[r²SCAN+rVV10] polar Pca2_1 Hf0.5Zr0.5O2(001) slab between the O faces of two RuO2(100) electrodes shorted together, 8 cation planes thick, ordered alloy, rutile RuO2 strained to fit the film, abrupt single-domain model, polarization counted from cubic fluorite, with 1/2 O removed for each outermost cation at its top interface, polarized away from the top interface, at the interface that the polarization points toward (remark: not checked against measurements; the film reconstructed here): areal density of contacts from the film's O to the electrode's Ru = 7.6 per nm², shortest length of contacts from the film's O to the electrode's Ru = 1.87 Å, mean length of contacts from the film's O to the electrode's Ru = 2.03 Å, areal density of contacts from the film's Zr to the electrode's O = 6.3 per nm², shortest length of contacts from the film's Zr to the electrode's O = 2.01 Å, mean length of contacts from the film's Zr to the electrode's O = 2.13 Å